Calculated properties

Formula	Symmetry	Theory	Result
PuCa5S6	C2/m	HSE06	calculated band gap in one spin channel 3.40 eV
MoLaO5	P2_1/c	r²SCAN	C46 5.5 GPa